Simulation summary

crystal, space group, case, measured, functional, remark, result
CsBF4, Pnma, -, formation enthalpy = -1887.8 kJ/mol (298 K), DFT-PBEsol, -, formation energy -3.07 eV/atom
Cu4Au2Pt3, C2/m, "(1 0 0) face, 4.0 Å thin film", -, DFT-PBEsol, -, surface energy 1.93 J/m2
Ga2CuPtCa, I-4m2, -, -, vdW-DF-cx, doubtful: it includes the strain energy of another functional's geometry, formation energy -0.54 eV/atom
Ag2In, -, "(001) film, about 12 Å thick ({0001} on the underlying hexagonal axes), with Sn for the outermost In", -, DFT-PBEsol, -, density of states within about 0.2 eV of the Fermi level 0.319 states/eV per atom